DFT results

When a Zn atom (bonded to 5 O; 2.62 Å from the defect) at interstitial H (charge +1; as a hydroxyl; nearest metals Ga at 2.3 Å, In at 2.5 Å, Ga at 2.5 Å, Zn at 2.6 Å and Ga at 2.7 Å) in a-InGaZnO₄ cooled at a rate of 270 × 10¹² K/s is calculated with LAK on r²SCAN geometries (remark: such values missed their lab check; a learned potential made the glass), the ⁶⁷Zn quadrupole coupling C_Q (eQV_zz/h) is 21.0 MHz.